Computed values

1. C13H12N2O2 (P-1): HSE06+D3(BJ) calculated energy band gap 3.47 eV
2. CO2 (R-3m), at 1 GPa: DD-PBE0 calculated energy band gap 11.81 eV
3. PdCu4Ag2In2 (C2/m): hybrid DFT (HSE06) (remark: doubtful: it relaxed to a cell whose proportions differ from the given one's by over 8%) ΔE_f -0.13 eV atom⁻¹
4. ScTi3Bi2P2 (P-6m2), ordered P3m1 structure with 28% unlike-atom pairs: DFT (PBEsol) cell volume per atom 19.1 Å³/atom
5. orthorhombic CsPbBr3 (Pnma), -2.4% uniaxial strain along [010]: hybrid DFT (HSE06) onset of the high-absorption region (α ≥ 10/μm) 4.649 eV, reflectance at 589 nm 11.53 %, index of refraction n for 589 nm light 2.029, extinction coefficient at 589 nm 0.000, index of refraction n for 193 nm light 1.814, extinction coefficient at 193 nm 1.514
6. ZnN6 (C2), +0.8% biaxial strain in the (010) plane: hybrid DFT (HSE06) calculated direct gap E_g,dir 5.168 eV, hole eff. mass (directional harmonic avg.) 1.882 m_0, ΔE vs. the undeformed cell 0.028 meV per atom, mean in-plane normal stress in the tension-positive convention 0.233 GPa
7. MgCd3S2Se2 (R3m), +3% biaxial strain in the (0001) plane: PET-MAD-S 1.6 (machine-learned potential) cell volume per atom 21.7 Å³/atom
8. NbMo7 (P4/mmm), at 20 GPa: DFT (PBEsol) calculated energy band gap 0.00 eV
9. Pb2CdSnSe4 (P3m1): hybrid DFT (HSE06) calculated energy band gap 1.33 eV
10. WSi (P213): TPSS density of states N(E) averaged over approximately E_F ± 0.2 eV 0.580 states/eV per atom
11. Co3CuN (Pm-3m): DFT (r2SCAN) ΔE_f 0.03 eV atom⁻¹
12. Sr3Mg2Ag2Bi4 (P-3m1), biaxial ε_∥ = -1.2%, (0001) plane: PET-OMat-S (machine-learned potential) ΔE vs. the undeformed cell 2.576 meV per atom, mean in-plane normal stress in the tension-positive convention -1.083 GPa
13. Pr2Zr2O5S2 (I4/mmm), +3% biaxial strain in the (001) plane, other dimensions held: hybrid DFT (HSE06) calculated energy band gap 3.27 eV
14. AgScInAl (Pmmm), -0.75% uniaxial strain along [010]: rSCAN calculated energy band gap 0.00 eV
15. La2GaAl2Pb (P-6m2): hybrid DFT (HSE06) density of states N(E) averaged over approximately E_F ± 0.2 eV 0.341 states/eV per atom
16. Ni12AlP3 (P4/mmm), +0.8% biaxial strain in the (100) plane: HISS calculated energy band gap 0.00 eV